DFT results

## Cu3 In1 Se4 (space group I-42m)
SevenNet-0 (machine-learned potential) results
lowest zone-centre optic mode frequency (negative when imaginary): 54.93 cm⁻¹

## Bi1 Cs2 F6 (space group P-3m1)
PET-MAD-S 1.6 (machine-learned potential) results
lowest zone-centre optic mode frequency (negative when imaginary): 60.40 cm⁻¹

## Al2 B1 Ir6 (space group Fm-3m)
PET-OMAD-S (machine-learned potential) results
lowest zone-centre optic mode frequency (negative when imaginary): 21.41 cm⁻¹

## Co1 Ni2 Zn1 (space group I4/mmm)
MACE-MPA-0 (machine-learned potential) results
lowest zone-centre optic mode frequency (negative when imaginary): 161.8 cm⁻¹

## Zr2CoGe (space group P21/m)
MACE-MPA-0 (machine-learned potential) results
lowest zone-centre optic mode frequency (negative when imaginary): 86.52 cm⁻¹

## CaPdBN (space group P4/nmm)
PET-MAD-S 1.6 (machine-learned potential) results
lowest zone-centre optic mode frequency (negative when imaginary): 114.7 cm⁻¹

## Ti1 V1 (space group P4/nmm)
MEAM (force field) results
lowest zone-centre optic mode frequency (negative when imaginary): 199.9 cm⁻¹

## As3 Cu1 Ge2 (space group Cc)
GGA-PBEsol results
lowest zone-centre optic mode frequency (negative when imaginary): 53.34 cm⁻¹